{"compound": "monoclinic HfO2", "system": "Ti_Hf-S_O complex, charge -2, spin 1, on the O site with 3 Hf at a mean 2.08 Å, about C1 symmetry, nucleus: O with 3 Hf at 2.10 to 2.19 Å and 1 Ti at 2.28 Å, 2.28 Å from the atom with the most spin", "method": "r2SCAN on HSE06 geometries", "remark": "in a test radical the isotropic part was over 25% off the all-electron value", "isotropic ¹⁷O hyperfine coupling a [MHz]": 0.28, "axial ¹⁷O hyperfine coupling b (A∥ = a + 2b) [MHz]": -0.62}